DFT results

With optB88-vdW//rev-vdW-DF2, we obtain for the reaction 2 Ru(dmbd)(CO)3(g) + 3 SiCl4(g) + 4 H2(g) → Ru2Si3(s) + 4 CH3CCH(g) + 6 CO(g) + 12 HCl(g) (dmbd: 2,3-dimethylbutadiene) (remark: this method missed its lab check, putting depositions too far uphill) a reaction energy without zero-point or thermal corrections of 19.79 eV, a reaction Gibbs energy at 200 °C with all gaseous species at partial pressures of 1 bar of 9.11 eV, a reaction Gibbs energy at 300 °C with all gaseous species at partial pressures of 1 bar of 7.11 eV and a reaction Gibbs energy at 400 °C with all gaseous species at partial pressures of 1 bar of 5.12 eV. Calculations on the reaction IrCp(CO)2(g) + 5/6 O3(g) → Ir(s) + 5/6 CpH(g) + 17/6 CO(g) + 5/6 O2(g) with optB88-vdW//rev-vdW-DF2 (remark: this method missed its lab check, putting depositions too far uphill) yield a reaction energy without zero-point or thermal corrections of -0.81 eV, a reaction Gibbs energy at 200 °C with all gaseous species at partial pressures of 1 bar of -2.87 eV, a reaction Gibbs energy at 300 °C with all gaseous species at partial pressures of 1 bar of -3.26 eV and a reaction Gibbs energy at 400 °C with all gaseous species at partial pressures of 1 bar of -3.65 eV.